Simulation summary

Formula & Space group & Case & Theory & Work function [eV] \\
\hline
Ca3Ag2Zn (100) surface & P4/mmm & top layer 3 Ca, then Ag2Zn & r2SCAN & 3.00 \\